Computed values

Compound, Symmetry, Case, Theory, Defect formation energy [eV]
KH3O2, "P2_1/c, no. 14", "neutral point defect V_H (site 1 of 3), vs. pure elements, 24 atoms/cell", r2SCAN meta-GGA, 2.9